With r²SCAN+rVV10, we obtain for Sb_6 on TiN(111) whose next N layer is fully replaced by NH (lowest form found, unreacted with the surface) (remark: this method missed its lab check; an idealized termination) a binding energy per atom relative to isolated adatoms (positive = bound) of 2.03 eV, a binding energy of one atom to the rest of the adsorbed cluster, relative to an isolated adatom (positive if bound) of 2.12 eV, an average energy per atom needed to remove all atoms of the cluster from the surface to vacuum as free atoms of 2.40 eV, a ΔE of fission into supported clusters of size 4 and 2 of 1.26 eV and a ΔE of fission into supported clusters of size 3 and 3 of 1.87 eV.

With DFT-LDA, we obtain for Sc-doped rocksalt AlN with 50% of the cation sites substituted (stress-free, one quasi-random Al24Sc24N48 cell) (remark: the same calculation in r2SCAN+rVV10 missed its lab check) an energy relative to the wurtzite-type (B4) structure of -72.3 meV per formula unit.

Calculations on threefold-coordinated Si atom bonded to two Si and one O, close to the HfO2/Si(001) interface (0.6 Å into the Si from interface 2, the lower (001) face of Si against HfO2) with r2SCAN meta-GGA (remark: one site in one model; the same calculation in HSE06 failed its lab check) yield a disproportionation energy U_eff for 2 D^q → D^(q+1) + D^(q−1), q = 0 of 0.74 eV.

With r²SCAN-D4//ωB97X-D3(BJ), we obtain for the homogeneous gas-phase protolytic reaction between TaF5 and H2O2 producing Ta(OOH)F4 and HF (remark: the same calculation in ωB97M-V missed its lab check on transition metals' reaction enthalpies) a ΔH of reaction at 298 K of 13.8 kJ mol⁻¹.

With r2SCAN meta-GGA, we obtain for the Σ17 (410)[001] symmetric tilt grain boundary in CsCl-type NiAl a shortest Al–Al interatomic distance of 2.57 Å, a minimum Al-Ni distance of 2.39 Å and a shortest Ni–Ni interatomic distance of 2.36 Å.

With ωB97M-V/C-PCM//B3LYP-D4, we obtain for the aqueous cleavage of the Ge-Ge bond of Ge(GeH3)(OH)2-GeH3 (a cluster model of germanium) by HF with HCl (3 further explicit waters, etchant at 1 mol/L, its parts already together, associative path) (remark: this method missed its lab check; the change with temperature is unreliable; ωB97M-V's barriers for Ge and SiGe are far above those from measured etch rates) a common logarithm of the transition-state theory (TST) rate per bond per second with 1 molar pre-associated etchant at 80 °C of -10.5.

Calculations on cyclo[CCHCHCHCH] adsorbed on Rh(111) precovered with 3.0 I per nm² (1.01 nm² cell) with rev-vdW-DF2 yield a shortest C-Rh distance (adsorbate C, surface Rh) of 2.06 Å, a longest C–C bond in the adsorbed species of 1.48 Å and a C–H bond distance in the adsorbate of 1.09 Å.

With DFT-LDA, we obtain for an antiparallel bilayer of SnS2 midway between AbC AcB and AbC BaC stacking (sites lettered from the bottom, anions in capitals, doped by two symmetric gates, carriers at 300 K, atoms held fixed) (remark: not checked against measurements) an electronic free energy relative to AbC AcB stacking with 3×10¹³ electrons per cm² of 19.21 meV per unit cell.